DFT results

Compound & Symmetry & Theory & Remark & Mixing energy relative to Cu$_{5}$Co$_{3}$Ni$_{6}$ and Cu$_{5}$Pt$_{3}$Ni$_{6}$ in the Cm structure [meV per atom] \\
\hline
Cu5Co2PtNi6 & Cm & EAM (force field) & doubtful: the cell and its end members may not have kept one structure & -5.527 \\